DFT results

NiPtO₃(0001) slab (R3̄) by DFT (r2SCAN) → surface energy σ 0.83 J/m²